{"compound": "CsSrH2F", "space_group": "P4/mmm", "method": "r2SCAN", "number of electrons in occupied 5p states per Cs atom": 6.0, "normalized first moment of the occupied Cs 5p projected density of states about the VBM [eV]": -7.88, "number of electrons in occupied 1s states per H atom": 1.6, "normalized first moment of the occupied H 1s projected density of states about the VBM [eV]": -0.72, "number of electrons in occupied 2p states per F atom": 5.8, "normalized first moment of the occupied F 2p projected density of states about the VBM [eV]": -3.66}
{"compound": "YZr4N6", "space_group": "Cmcm", "method": "r2SCAN", "Zr–N nearest-neighbor distance [Å]": 2.05, "Y–N nearest-neighbor distance [Å]": 2.32}
{"compound": "monoclinic TcPoF₆", "space_group": "C2/m, no. 12", "method": "r²SCAN+rVV10", "ΔE_hull [meV atom⁻¹]": 130, "atomisation energy per atom [eV per atom]": 3.92, "crystallographic density Dx [g/cm³]": 5.63, "heat of formation with spin-orbit effects included [eV per atom]": -2.178}
{"compound": "monoclinic Sc₃AgGa₃ intermetallic", "space_group": "C2/m, no. 12", "method": "r2SCAN", "Sc 3d projected DOS at the Fermi level (states/eV per Sc atom)": 1.07, "Ag 4d projected DOS at the Fermi level (states/eV per Ag atom)": 0.085, "Ga 4s projected DOS at the Fermi level (states/eV per Ga atom)": 0.018, "Ga 4p projected DOS at the Fermi level (states/eV per Ga atom)": 0.34}
{"compound": "tetragonal LaScIn₆ intermetallic", "space_group": "P4/mmm, no. 123", "method": "r2SCAN", "bulk modulus [GPa]": 59}
{"compound": "hexagonal niobium vanadium boride (NbVB₄)", "space_group": "P6/mmm, no. 191", "method": "r2SCAN", "imaginary part of the dielectric constant due to interband transitions at 3 eV": 9.1, "imaginary part of the dielectric constant due to interband transitions at 5 eV": 9.1}
{"compound": "Nb2Rh3In2", "space_group": "R-3m", "method": "r2SCAN", "Vzz at the Nb nucleus [×10²¹ V/m²]": 11.4, "quadrupole asymmetry parameter for niobium": 0.00, "Nb quadrupolar coupling magnitude [MHz]": 87.8, "highest zero-field quadrupole resonance frequency of the Nb nuclei [MHz]": 14.6, "Vzz at the In nucleus [×10²¹ V/m²]": -4.12, "quadrupole asymmetry parameter for indium": 0.00}
{"compound": "rhombohedral calcium gadolinium oxide (CaGdO₂)", "space_group": "R3̄m, no. 166", "method": "r2SCAN", "Gd quadrupolar coupling magnitude [MHz]": 106, "highest zero-field quadrupole resonance frequency of the Gd nuclei [MHz]": 53.8, "Vzz at the O nucleus [×10²¹ V/m²]": 0.09, "quadrupole asymmetry parameter for oxygen": 0.36, "O quadrupolar coupling magnitude [MHz]": 0.057, "highest zero-field quadrupole resonance frequency of the O nuclei [MHz]": 0.017}
{"compound": "monoclinic yttrium molybdenum nitride (YMoN₃)", "space_group": "P2₁/m, no. 11", "method": "r2SCAN", "⟨q_Bader⟩(Y) [e]": 2.13, "⟨q_Bader⟩(Mo) [e]": 2.31, "⟨q_Bader⟩(N) [e]": -1.48}
{"compound": "hexagonal titanium bismuth arsenide (Ti₂BiAs)", "space_group": "P6₃/mmc, no. 194", "method": "r2SCAN", "Bi quadrupolar coupling magnitude [MHz]": 204, "highest zero-field quadrupole resonance frequency of the Bi nuclei [MHz]": 34.0, "Vzz at the As nucleus [×10²¹ V/m²]": 1.81, "quadrupole asymmetry parameter for arsenic": 0.00, "As quadrupolar coupling magnitude [MHz]": 13.6, "highest zero-field quadrupole resonance frequency of the As nuclei [MHz]": 6.80}
{"compound": "YAg6Ga2", "space_group": "P4/mmm", "method": "r2SCAN", "number of electrons in occupied 4d states per Y atom": 2.0, "yttrium 4d band centre (filled states only, Fermi level at zero) [eV]": -2.12, "number of electrons in occupied 4d states per Ag atom": 9.8, "silver 4d band centre (filled states only, Fermi level at zero) [eV]": -4.95, "number of electrons in occupied 4s states per Ga atom": 1.2, "gallium 4s band centre (filled states only, Fermi level at zero) [eV]": -7.10}
{"compound": "C6H9Cl3N2O5Sn", "space_group": "P-1", "method": "r²SCAN+SOC", "SOC-induced valence-band spin splitting [meV]": 0.00, "valence-band linear Rashba/Dresselhaus spin-splitting coefficient [eV Å]": 0.00, "magnitude of the conduction-band spin splitting [meV]": 0.00, "SOC-induced spin-splitting parameter α (conduction band) [eV Å]": 0.00}
{"compound": "monoclinic Rb₆AuI₂Cl₃", "space_group": "C2/m, no. 12", "method": "r²SCAN+rVV10", "Vzz at the I nucleus [×10²¹ V/m²]": 3.41, "quadrupole asymmetry parameter for iodine": 0.44, "I quadrupolar coupling magnitude [MHz]": 56.7, "highest zero-field quadrupole resonance frequency of the I nuclei [MHz]": 16.4}
{"compound": "monoclinic lithium tantalum oxide (Li₃TaO₄)", "space_group": "P2/c, no. 13", "method": "r2SCAN", "Pugh's ductility index (B/G)": 1.58, "longitudinal wave velocity [km s⁻¹]": 5.60, "shear-wave speed cs [km s⁻¹]": 3.28, "Debye velocity [km s⁻¹]": 3.64, "Debye temperature TD [K]": 515, "κ_min [W/m·K]": 1.5}
{"compound": "orthorhombic cesium zinc uranium selenide (CsZnUSe₃)", "space_group": "Cmcm, no. 63", "method": "r²SCAN+rVV10", "normalized first moment of the occupied U 5f projected density of states about the VBM [eV]": -0.45, "number of electrons in occupied 4p states per Se atom": 4.8, "normalized first moment of the occupied Se 4p projected density of states about the VBM [eV]": -3.77}
{"compound": "orthorhombic Zr₃Zn intermetallic", "space_group": "Pmma, no. 51", "method": "r2SCAN", "ΔHf [eV per atom]": -0.1}